Simulation summary

Formula	System	Functional	Remark	Result
amorphous oxide with a metal composition of In:Ga:Zn = 1:1:2	O atom (bonded to 1 In, 1 Ga and 2 Zn at 1.83 to 2.22 Å), sample 5, generated by quenching, no defect introduced	r2SCAN	such values missed their lab check; a learned potential made the glass	oxygen-17 quadrupolar coupling C_Q -3.00 MHz; asymmetry parameter of the nuclear quadrupole interaction 0.16
polar orthorhombic (Pca21) HfO2 with Cd on 3.12% of the cation sites and compensating vacancies on 1.56% of the O sites	σ = 0, Hf31CdO63 SQS (one configuration), monodomain, direction 1 = longest axis, direction 3 = +P defined from the fluorite structure	HSE06	not checked against measurements	piezoelectric coefficient d33 -1.3 pm/V; piezoelectric coefficient d31 -3.5 pm/V; piezoelectric coefficient d32 -1.8 pm/V; piezoelectric coefficient d15 -3.1 pm/V; piezoelectric coefficient d24 5.4 pm/V; d33,f piezo coefficient of a clamped thin film (c-axis direction) -2.83 pm/V
polar orthorhombic (space group No. 29) ZrO2 with Ge on 3.12% of cation sites and uncompensated V_O on 1.56% of the O sublattice	zero external stress, one special quasi-random Zr31GeO63 cell, domain-wall-free switching with interchange of the spacer and polar layers	r2SCAN+rVV10	not checked against measurements	end-point energy difference of the switching path (final minus initial) at fixed dopant arrangement 17.7 meV per formula unit; P_sp (half the switching charge along c) 48.7 μC/cm2
glassy InGaZnO4	In atom (bonded to 6 O; 3.72 Å from the defect) at an O vacancy holding one H (charge +1; as H on metal; the missing O was bonded to 1 In, 1 Ga and 1 Zn; nearest metals Ga at 2.0 Å, Zn at 2.0 Å, In at 2.5 Å, Zn at 3.2 Å and In at 3.4 Å)	r2SCAN	such values missed their lab check, which had only other elements; a learned potential made the glass	nuclear quadrupole interaction constant C_Q(¹¹⁵In) 154 MHz; asymmetry parameter of the nuclear quadrupole interaction 0.89
amorphous In-Zn oxide (In:Zn = 1:3)	Zn atom (neighbours O at 1.94, 1.96 and 2.03 Å; H at 1.64 Å; nearest metal Zn at 2.79 Å; 1.64 Å from the defect) at an O vacancy holding two H (charge 0; as two H on metals; the missing O was bonded to 2 In and 2 Zn; nearest metals Zn at 1.9 Å, Zn at 2.3 Å, In at 2.4 Å, In at 2.6 Å and Zn at 2.7 Å)	r2SCAN	not checked against measurements; a learned potential made the glass; includes a lasting rearrangement of the glass; with the core hole its sign may differ	Zn 1s BE shift (initial state only) vs. mean Zn BE of the defect-free film 0.61 eV; defect-induced initial-state shift in the Zn 1s binding energy of the same atom 0.56 eV
gas-phase reaction Zn(acac)2(NH2Me) → Zn(acac)2 + MeNH2	acac: acetylacetonato	a collision-limit estimate on CCSD(T)//PBE0-D3(BJ)	not checked against measurements	upper limit of log10 k∞ (k∞ in s⁻¹) at 200 °C 11.4; upper limit of log10 k∞ (k∞ in s⁻¹) at 300 °C 12.5
MoO2(HBr)(NH2)/β-Mo2N(001) (mixed Mo/N termination)	-	rev-vdW-DF2	some starts fell apart, so it may be short-lived	adsorbate N–H bond length 1.02 Å; max. Mo-O bond length (adsorbate) 1.87 Å
Ge-doped Mo(111) (one substitutional dopant, site 5.2 Å below the surface)	-	rev-vdW-DF2	-	height h of Ge above the top atoms of the bare surface -5.15 Å; Ge displacement from the ideal lattice site 0.05 Å; minimum Ge–Mo interatomic distance 2.69 Å; QTAIM charge of Ge -0.47 e; largest atomic displacement in the host lattice 0.04 Å
Ta-site Pt in amorphous Ta36Si14N50	mean of the per-site values	RPBE on r2SCAN geometries	not checked against measurements; a learned potential made the glass; the glass settled further at some sites; only 1 site gave a value	substitutional formation energy referenced to bulk Pt and bulk Ta 1.34 eV
hydroxylated m-HfO2(-111) with terminal and bridging OH coverages of 2.3 and 2.3 nm⁻²	O atom (in C12H15HfO; bonded to H and Hf, and to Hf of the surface; donating an H bond to O) of the adsorbed product of the step O-Hf(MeCp)2(OMe)* + H2O → O-Hf(MeCp)2(OH)* + MeOH (earlier: Hf(MeCp)2Me(OMe) binds at O-H and loses Me as CH4), coverage 0.76 × 10¹⁴ cm⁻²	PBEsol ΔSCF on r2SCAN+rVV10 geometries	not checked against measurements; the product may have lower forms	O 1s BE shift from O with 2 bonded H neighbors in H2O vapor -2.96 eV
Pca2_1 Hf0.5Zr0.5O2 (100) slab in vacuum (6 cation layers)	peroxo species formed by adding 1 O to each surface of a 26 Å² cell, c-axis polarization, Hf and Zr occupying alternate cation planes	r2SCAN+rVV10	not checked against measurements	polar displacement in the middle of the film as a fraction of the bulk value, along the bulk displacement direction 85 %; in-plane polar displacement of cations relative to anions at the film centre (magnitude) 0.246 Å; mid-film polar displacement δ_z (cations relative to anions, z toward the positive face) 0.006 Å
HF2⁻-mediated Ge–Si bond scission in the SiGe model cluster GeF3-SiH3 in water	plus 3 explicit H2O, etchant conc. 1 M, proceeding associatively	ωB97M-V/SMD//B3LYP-D4	this method missed its lab check	reactant-complex free energy at 25 °C, referenced to the free reactants 22.8 kJ/mol; ΔG(INT1, adduct) at 25 °C relative to separated reactants -9.8 kJ/mol; ΔG‡ of TS2 (Ge–F bond making with H transfer, 25 °C) measured from the separated reactants 2.0 kJ/mol; ΔG(IM2) relative to isolated reactants (adduct, T = 25 °C) -0.4 kJ/mol; Gibbs free energy change from the isolated reactants to the third transition state (coupled Ge-Si cleavage and H transfer) at 25 °C 132.9 kJ/mol; Gibbs energy ΔG of the post-reactive complex relative to the reactants at infinite separation (25 °C) -50.9 kJ/mol
CH4* → CH3* + H* on Rh(211)	-	RPBE//rev-vdW-DF2	the reactant is unbound in this method, so this means little	activation energy from the adsorbed reactant 0.57 eV
C3≡Si• dangling bond near the SiO2/4H-SiC(1-100) interface	0.3 Å into the 4H-SiC from interface 1	HSE06	one site in one model; this method missed its lab check	one third of the trace of the 29Si hyperfine tensor A, atom with the most spin, charge state 0 -628.9 MHz
gas-phase dissociative ionization e⁻ + TeCl(NEtMe) → Te(NEtMe) + Cl⁺ + 2 e⁻	-	CCSD(T)//ωB97X-D3(BJ)	not checked against measurements	thermodynamic threshold (T = 0 K) 15.63 eV
vacuum-separated ZrO2 (010) slab containing 6 cation layers and constructed from the monoclinic structure (space group P21/c)	2×1 in-plane supercell, unpassivated	r2SCAN+rVV10	not checked against measurements	avg. bond length (cation layer no. 1 from the surface, top/bottom avg.) 2.092 Å; avg. bond length (cation layer no. 2 from the surface, top/bottom avg.) 2.145 Å; avg. bond length (cation layer no. 3 from the surface, top/bottom avg.) 2.136 Å